r2SCAN+rVV10 run on atomic O adsorbed on bare amorphous InGaZnO4, coverage 0.86 per nm² (remark: one small patch, and a learned potential made the glass; a bond of the surface opens) finished: shortest bond from adsorbate O to surface Zn = 2.13 Å, shortest bond from adsorbate O to surface In = 2.05 Å, shortest bond from adsorbate O to surface O = 1.49 Å